K₄Pu₃TiS₈ (space group R3̄m) | r²SCAN+rVV10 | cohesive energy 4.63 eV/atom | density 4.89 g/cm³
Ba₂IrGe (space group Cm) | r²SCAN+rVV10 | cohesive energy 4.53 eV/atom | states at Fermi level 0.80 per eV per atom | unenhanced Sommerfeld coefficient 7.56 mJ/(mol K²) | density 6.22 g/cm³